First-principles data

| compound | space group | case | functional | remark | result |
|---|---|---|---|---|---|
| gas-phase dissociative electron attachment e⁻ + GeEt2Cl2 → GeEtCl2 + C2H5⁻ | - | - | CCSD(T)//ωB97X-D3(BJ) | not checked against measurements | E_th (thermochemical, 0 K) 3.54 eV |
| Ge(100)-p(2×2) with tilted dimers and no adsorbates | - | reaction MeOH → OMe* + H* (dissociative adsorption), 1.28 nm² supercell | RPBE//r²SCAN+rVV10 | r2SCAN+rVV10 missed its lab check on barriers | forward reaction barrier from the adsorbed state 0.86 eV; E_TS relative to separated reactants 0.73 eV; backward reaction barrier 1.10 eV |
| missing O atom with S added, near the boundary of amorphous HfO2 on amorphous InGaZnO4 | - | 0.0 Å into the a-HfO2 from interface 1 | hybrid DFT (HSE06) | one site in one model; shallow levels aren't counted; the defect moves or rebonds away from this site; includes a wider rearrangement of the stack; a more oxidized form may be more stable | equilibrium trap charge state with E_F at E_v of a-InGaZnO4 6 e; q at E_F = E_CBM of amorphous InGaZnO4 0.00 e |
| α-cristobalite SiO2(101) surface with 4.9 single silanol groups per nm² | - | band of the Si-O stretch of OH bonded to Si (mixed with the motion of the slab's own bonds; 2 modes per cell) at the reacting site after the step O-HfCl3* + tBuOH → O-HfCl2(OtBu)* + HCl (earlier: HfCl4 binds at O-H and loses Cl as HCl), 1.6 nm² surface cell | DFT-PBEsol | the product may have lower forms | average bond length for the stretching mode 1.621 angstrom |
| amorphous mixed oxide of indium, gallium and zinc in the atomic proportions 5:1:6 | - | In atom (neighbours O at 2.06, 2.06, 2.07 and 2.07 Å; nearest metal Zn at 3.03 Å; 2.27 Å from the defect) at an O vacancy (charge +1; the missing O was bonded to 2 In and 2 Zn; nearest metals Zn at 2.1 Å, In at 2.1 Å, Zn at 2.2 Å, In at 2.3 Å and Ga at 3.7 Å) | HSE06 on r²SCAN geometries | a learned potential made the glass; the structure isn't a minimum in HSE06; it may ionize in a larger cell; this form is never the stable one in HSE06 | local s spin magnetization inside the PAW sphere 0.011 electrons; n_p↑ − n_p↓ within the atomic PAW sphere 0.004 electrons; d component of the site-projected spin magnetisation (PAW sphere) 0.004 electrons |
| gaseous SiF3(OtBu) | - | name: (tert-butoxy)trifluorosilane | G0W0@ωB97X-D3(BJ)//ωB97X-D3(BJ) | - | BE of occupied level 7 (levels counted from the highest, degeneracies grouped) 15.5 eV; BE of occupied level 8 (levels counted from the highest, degeneracies grouped) 15.9 eV; BE of occupied level 9 (levels counted from the highest, degeneracies grouped) 16.4 eV; BE of occupied level 10 (levels counted from the highest, degeneracies grouped) 16.5 eV; BE of occupied level 11 (levels counted from the highest, degeneracies grouped) 16.6 eV; BE of occupied level 12 (levels counted from the highest, degeneracies grouped) 16.8 eV |
| 2H-aluminum nitride | - | Zn–Si complex (ZnAl–SiAl), charge +1, spin 1/2, about C1 symmetry, nucleus: Al with 4 N at 1.86 to 1.92 Å, 1.9 Å from the atom with the most spin | DD-PBE0 on HSE06 geometries | the isotropic part lacks core polarization | a_iso(²⁷Al) -25.5 MHz; b(²⁷Al) = (A_∥ − A_iso)/2 1.23 MHz |
| gas-phase reaction Mo(MeCp)(CO)2(NO) + Si(NH2)4 → Mo(NHSi(NH2)3)(CO)2(NO) + MeCpH | - | second reactant: a molecular model of an amino group; surface modeled: silicon nitride; MeCpH: 1-methylcyclopentadiene | transition-state theory with Eckart tunneling on r²SCAN-D4//ωB97X-D3(BJ) (ωB97X-V for some structures) | not checked against measurements; another of the model's groups binds in the highest saddle, which may lie too low | decadic logarithm of the reaction rate constant in cm³ per molecule per second at 100 °C in the high-pressure limit -26.6; decadic logarithm of the reaction rate constant in cm³ per molecule per second at 200 °C in the high-pressure limit -24.4; decadic logarithm of the reaction rate constant in cm³ per molecule per second at 300 °C in the high-pressure limit -23.0; decadic logarithm of the reaction rate constant in cm³ per molecule per second at 400 °C in the high-pressure limit -21.9 |
| W(001)/orthorhombic Hf0.5Zr0.5O2/W(001) stack with 6.0 extra O atoms per nm² | - | O atom (bonded to 1 Si at 1.70 Å, 2 Hf at 2.19 to 2.28 Å and 1 Zr at 2.33 Å; bonded to the added Si; 4.4 Å into the orthorhombic Hf0.5Zr0.5O2 from the electrode's outer plane that the polarization points towards) at Si on Zr's site (3.5 Å into the orthorhombic Hf0.5Zr0.5O2 from the electrode's outer plane that the polarization points towards) in a stack | LAK ΔSCF on r²SCAN geometries | atoms' shifts narrowly missed their lab check; one small model of the interface; the stack has a lower, rebuilt form; atoms move off their sites; the shift's zero is unsure by a few tenths of an eV | O 1s BE shift with respect to the mean pristine orthorhombic Hf0.5Zr0.5O2 line between 3 and 5.5 Å from the metal 1.89 eV |
| cubic AlMo3 | Pm-3n | Nb diffusing by the vacancy mechanism, replacing molybdenum, with a molybdenum-site vacancy as its partner | RPBE on r²SCAN geometries | not checked against measurements | impurity–vacancy binding energy (positive if attractive) 0.15 eV |
| the reaction WCl5(g) + 5/2 CH3CH2OH(g) → W(s) + 5/2 CH3CHO(g) + 5 HCl(g) | - | - | optB88-vdW//rev-vdW-DF2 | this method missed its lab check, putting depositions too far uphill | reaction energy (electronic) 3.17 eV; free energy change of the reaction at 200 °C, 1 bar of each gas -0.10 eV; free energy change of the reaction at 300 °C, 1 bar of each gas -0.65 eV; free energy change of the reaction at 400 °C, 1 bar of each gas -1.20 eV |
| single silicon atom adsorbed on the palladium-terminated (11-20) face of Pd2Si in the Fe2P structure | - | bulk-terminated, minimum-surface-energy termination | DFT (r2SCAN) | not checked against measurements; a lower path may exist; no saddle was resolved above the path's highest minimum; the saddle point is unconfirmed; this ideal face wouldn't be stable in equilibrium; the crystal distorts easily, so it may depend on the cell | modulus of the imaginary normal-mode frequency at the saddle-point configuration, jump along [001] 0.3 THz |
| orthorhombic lead zirconate | Pbam | Ag at an interstitial site (Ag_i) | DFT (r2SCAN) | this charge state isn't settled | Bader charge of the Ag atom in charge state -3 0.27 e; Bader charge of the Ag atom in charge state -5 -0.27 e |
| amorphous In-Ga-Zn oxide (In:Ga:Zn = 1:4:1) | - | metal with a share of the trapped electrons at interstitial H (charge -1; with two electrons trapped on metals) | LAK ΔSCF on r²SCAN geometries | not checked against measurements; a learned potential made the glass; without the cell's charged background, about 0.2 eV higher per unit of positive charge; some sites may ionize in a larger cell; some sites aren't minima in HSE06; most sites include a lasting rearrangement of the glass; most sites are probably less stable than at charge +1 | In 3d XPS binding-energy shift from the element's average in the defect-free film (mean over 33 In-occupied sites) -0.50 eV; minimum In 3d core-level shift (CLS) across 33 In sites, referenced to the mean In binding energy in the defect-free film -0.89 eV; XPS binding-energy shift of In 3d from the indium average in the defect-free film (highest value among 33 sites where the probed atom is In) -0.02 eV; mean In 3d core-level binding-energy shift over the 9 sites bonded to 3 O (relative to the In mean in the defect-free film) -0.43 eV; mean In 3d core-level binding-energy shift over the 16 sites bonded to 4 O (relative to the In mean in the defect-free film) -0.51 eV; mean In 3d core-level binding-energy shift over the 8 sites bonded to 5 O (relative to the In mean in the defect-free film) -0.54 eV |
| H_fcc/Ru(0001) at θ_H = 1 | - | N atom (bonded to 2 C and Al) of intact adsorbed Al(NMe2)3, at a coverage of 0.99/nm² | RPBE ΔSCF on r²SCAN+rVV10 geometries | its lab check passed, but had no case like this; a bond of the surface opens; the hole is probably overscreened in this small cell | E_B(N 1s) (E_F = 0, calibrated to one experimental line) 397.33 eV |
| AlCl3* scission to AlCl2* + Cl* on Al-terminated RuAl (100) precovered by 5.6 Cl nm⁻² | - | supercell area of 1.07 nm² | harmonic transition-state theory on r²SCAN+rVV10//rev-vdW-DF2 | the same calculation in rev-vdW-DF2 missed its lab check on clean surfaces' barriers; the saddle has no imaginary mode on a rigid slab; the search may have missed a lower arrangement of the layer; any barrier to entering the layer is left out; may be too fast, as any rise to the separated fragments isn't counted | base-10 logarithm of the reaction probability per incident gas molecule at 300 °C, if not blocked by the layer 0.0 |
| trigonal ditungsten carbide | P-31m | Na dissolved, rich limits from the elemental reference phases or the onset of spontaneous vacancy formation, neglecting secondary compound phases | PBEsol on r²SCAN geometries | not checked against measurements | equilibrium E_a for interstitial diffusion from the ground-state site, W-rich 5.88 eV; equilibrium E_a for interstitial diffusion from the ground-state site, C-rich 5.99 eV |
| an N dangling bond (backed by two Si and one Ga) with added H near the interface of Si3N4 on the polar faces of GaN | - | 1.4 Å into the amorphous Si3N4 from interface 1, the Ga face, (0001), of GaN against Si3N4 | DFT (r2SCAN) | one site in one model; the carrier is trapped on other atoms nearby; a lower structure may be missing; a form with H as a separate proton is probably lower; not checked against measurements | energy gain on capture of a free H atom (positive if bound) without change of the charge state 0 4.00 eV; binding energy (BE) relative to gas-phase atomic H (E_F − E_VBM = 0 in GaN, positive means bound) 4.00 eV |
| trigonal lithium niobate | - | Si-for-O substitution (SiO), μ_i = μ_i(pure element) for every species | hybrid DFT (HSE06) | an unsure finite-size correction; not checked against measurements | defect formation energy with E_F halfway between the VBM and CBM -2.29 eV |
| a-Ta2O5 with OH coverage of 4.7 nm⁻² | - | C atom (bonded to 2 H, C and S) of intact adsorbed EtSH, at a coverage of 0.79/nm² | r²SCAN ΔSCF on r²SCAN+rVV10 geometries | not checked against measurements; one small patch, and a learned potential made the glass; the surface is metastable, as it has a lower form | C 1s CLS relative to C bonded to 2 H, C and S in gas-phase ethanethiol -1.06 eV; initial-state part of the C 1s shift (relative to C bonded to 2 H, C and S in gaseous EtSH) 0.23 eV; final-state (screening) part of the C 1s shift (relative to C bonded to 2 H, C and S in gaseous EtSH) -1.29 eV |
| Lu-doped polar orthorhombic ZrO2 (Pca2₁) with Lu on 6.25% of cation sites and charge-compensating vacancies on 1.56% of O sites | - | (001) film, 0% biaxial strain, Zr30Lu2O63 SQS cell, homogeneous polarization switching via Pbcm with O crossing the cation planes | HSE06 on r²SCAN+rVV10 geometries | not checked against measurements | polarisation switching barrier 171.2 meV per formula unit |
| initially bare Al(110), then modified (added Br: 6.7 per nm²) | - | recoil ejection of AlBr from the surface, kick along the outward normal to the group AlBr as a whole with ligands that it shared with its neighbours, which has 7 Al-Al, 1 Al-Br and 1 Br-Al bonds to the surface and whose Al lies 2.24 Å below the highest atom, 0.90 nm² cell at 0 K, one trajectory after a recoil of 3.651 eV | r²SCAN molecular dynamics | - | magnetization integrated over the atomic spheres of the AlBr at 22.71 fs 0.00 μB; magnetization integrated over the atomic spheres of the AlBr at 46.06 fs 0.00 μB; magnetization integrated over the atomic spheres of the AlBr at 71.76 fs 0.00 μB; magnetization integrated over the atomic spheres of the AlBr at 102.48 fs 0.00 μB; magnetization integrated over the atomic spheres of the AlBr at 129.75 fs 0.00 μB; magnetization integrated over the atomic spheres of the AlBr at 160.92 fs 0.00 μB |
| reaction of SnF3(OSi(OH)3) with H2O in water to yield Si(OH)4 and SnF3(OH) | - | 1 M undissociated species in pure water, implicit solvent only | PBE0-D3(BJ)/SMD//B3LYP-D4 | checked against only a few measurements | reaction free energy at 25 °C -14.0 kJ/mol |
| B1 magnesium oxide | - | Pt-for-Mg substitution (PtMg), charge -1, spin 1/2, about D4h symmetry, nucleus: Pt with 6 O at 2.24 to 2.45 Å, part of the defect and with the most spin | DD-PBE0 on HSE06 geometries | transition-metal guests' couplings missed their lab check; the orbital term is left out, and may be large | axial hyperfine parameter b for platinum-195 (defined by A∥ = a + 2b) -291 MHz |